Computed values

[DFT (r2SCAN)] La₁₇Se₂₄ (space group P1): density ρ = 6.23 g/cc, energy relative to competing phases = 12 meV per atom, crystal binding energy relative to isolated atoms = 5.43 eV atom⁻¹, total DOS at the Fermi energy = 0.61 per eV per atom
[r²SCAN+rVV10] Bi₁₀MnTe₇ (space group P3̄m1): maximum local moment m_max = 4.50 Bohr magnetons, volume magnetization μ0M = 0.00 T, absolute DOS spin polarization at EF = 0.00 %, ferromagnetic stabilization energy relative to the lowest competing magnetic order = -17 meV per magnetic atom
[rev-vdW-DF2] MoS2 (space group P-62c): calculated E_gap = 1.11 eV
[r²SCAN+rVV10] Cr₈GaTe₁₆ (space group P3̄m1): total magnetic moment per atom = 0.00 μB/atom
[HSE06 (on a learned potential's structures, which DFT didn't relax again where its forces were small, with any size correction from that potential's own relaxations, and in HSE06's lattice)] α-ferric oxide, ion: H, by: interstitial, directions: 3: Em (H_i, 3D, HSE06) = 0.68 eV
[DFT (r2SCAN)] Ba₂O₈Se₂Sr₂Zr₃ (space group I4/mmm): volume per atom = 17.2 A^3/atom
[DFT-PBEsol] Bi2Se (space group P-3m1): bulk modulus K = 38 GPa
[r²SCAN+rVV10] BiCa₄O₆ (space group R3): volume per atom = 14.6 A^3/atom
[DFT (r2SCAN)] Ta2VO6 (space group P42/mnm), (110) surface: work function φ = 4.24 eV
[DFT (r2SCAN)] LaLuO₅Ti (space group Pnma): direction-averaged CLTE at 300 K (full QHA with r2SCAN) = 8.7 ppm/°C, proportion of the positive part of the thermal expansion coefficient α at 300 K cancelled by phonons with Grüneisen parameter γ < 0, from the r2SCAN functional = 1 %
[r²SCAN+rVV10] Br₃Cd₂Cl₇Tl₆(211̄) slab (space group Pm): specific surface energy = 0.27 J/m^2
[DFT (r2SCAN)] Dy(CN2)F (space group Cmcm) (remark: 4f moments left out): total magnetic moment per atom = 0.00 μB/atom